When N on O's site (4.3 Å into the monoclinic HfO2(010) from the electrode's outer plane; nearest its centre are N at 0.0 Å, Hf at 2.1 Å and Hf at 2.2 Å) in a stack of monoclinic HfO2(010) between TiN(001) electrodes is calculated with PBEsol on r2SCAN geometries (remark: atoms' shifts narrowly missed their lab check; one small model of the interface; the stack has a lower, rebuilt form; includes a wider rearrangement of the stack), the defect-induced initial-state Hf 4f core-level shift for one atom 2.1 Å from the defect center is -0.61 eV, the initial-state ΔBE(Hf 4f) due to the defect (single atom, lower ΔBE of 2 site types 2.2 Å from defect center) is -0.34 eV, the defect-induced Hf 4f core-level binding energy shift (initial-state approximation, single atom at 2.2 Å from the defect centre, higher-valued of 2 groups there) is 0.10 eV, the defect-induced initial-state Hf 4f core-level shift for one atom 2.3 Å from the defect center is -0.23 eV, the defect-induced initial-state O 1s core-level shift for one atom 2.6 Å from the defect center is -0.14 eV and the initial-state ΔBE(O 1s) due to the defect (single atom, lower ΔBE of 2 site types 2.7 Å from defect center) is -0.32 eV.